{"compound": "interstitial O near the interface of Al2O3 on Al0.25Ga0.75N(0001)", "system": "5.9 Å into the Al0.25Ga0.75N from interface 1, the Ga face, (0001), of Al0.25Ga0.75N against Al2O3, bonded to 1 Al + 3 Ga at charge +2, bonded to 1 Al + 2 Ga at charge -2", "method": "HSE06", "remark": "one site in one model; a metastable level; includes a wider rearrangement of the stack; the defect moves or rebonds away from this site; this method missed its lab check; includes rebonding", "ε_vert(0→+1) − E_VBM(Al0.25Ga0.75N) [eV]": -0.27, "reorganization energy in the final charge state, q = 0 → +1 [eV]": 1.85, "configuration-coordinate difference ΔQ between the +1 and 0 charge states [amu^½ Å]": 10.8}